Simulation summary

Mg6O9V2 (R-3, rhombohedral)
functional: DFT-HSE06
computed band gap: 2.93 eV

CHf3Si2 (Cmmm, orthorhombic)
functional: DFT-r2SCAN
density: 10.66 g/cm³
cohesive energy: 6.78 eV/atom
states at Fermi level: 0.193 per eV per atom

C10CaThY6 (Pm, monoclinic)
functional: DFT-r2SCAN
bulk modulus: 100 GPa

K6LaIrTa6O21 (R-3)
functional: r2SCANh
magnetic moment: 0.00 μB per atom

SrCaO(O2) (P4/nmm)
functional: DFT-r2SCAN
density: 4.16 g/cm³
energy above competing phases: 49 meV/atom
cohesive energy: 4.98 eV/atom

CsCl-type ruthenium monosilicide (Pm-3m, cubic)
functional: r2SCAN+rVV10
density: 8.72 g/cm³
energy above competing phases: -74 meV/atom
cohesive energy: 6.42 eV/atom
states at Fermi level: 0.12 per eV per atom
measured: density = 8.5 g/cm³ (β, B2)

AgBi2Te4 (R-3m, rhombohedral)
functional: DFT (LDA)
bulk modulus: 55 GPa

MoRuV2 (Fm-3m, cubic)
functional: r2SCAN+rVV10
volume: 13.7 Å³ per atom

NdGaCl4 (I41/amd)
functional: r2SCAN+rVV10
volume: 26.5 Å³ per atom

Nb3O6Y (Cmc21, orthorhombic)
functional: DFT-r2SCAN
magnetic moment: 0.00 μB per atom

In2N2Zr3 (R-3m, rhombohedral)
functional: DFT-r2SCAN
volume: 16.9 Å³ per atom

SrZrW2N6 (C2/c)
functional: DFT-HSE06
volume: 14.6 Å³ per atom